Task: estimate the rev-vdW-DF2//r2SCAN+rVV10 result for the reaction [C4H10O3Si]H* + Hf(NMe2)4 → [C4H10O3Si]Hf(NMe2)3* + HNMe2 (Hf(NMe2)4 = tetrakis(dimethylamido)hafnium) at a full inhibitor layer of butyltrihydroxysilane (bound by Si(nBu)(OH)3 + OH* → SiC4H11O3* + H2O; 4.2 per nm²), less one molecule per cell, on amorphous HfO2 with 6.7 OH per 100 Å² of surface (1.19 nm² cell) (remark: not checked against measurements; one patch of a glass that a learned potential made; the reference layer relaxed to a lower form).
Answer: ETS relative to the separated reactants -0.65 eV, Ea from the adsorbed state 0.23 eV, energy of the adsorbed products relative to the separated reactants -1.64 eV and ΔE, separated reactants → separated products -1.13 eV

Q: What does r2SCAN+rVV10 give for the reaction HfCp2Cl2 → C10H9Cl2Hf* + H* (by C-H scission; HfCp2Cl2 = dichlorobis(cyclopentadienyl)hafnium) at a full inhibitor layer of aniline (bound by aniline → C6H6N* + ½ H2; 2.7 per nm²) on clean W(110) (1.48 nm² cell) (remark: not checked against measurements)?
A: The ETS relative to the separated reactants is 0.75 eV, the Ea from the adsorbed state is 1.67 eV, the change in transition-state energy due to the inhibitor (inhibited − uninhibited, most favorable site on each) is 3.08 eV and the energy of the adsorbed products relative to the separated reactants is -0.33 eV.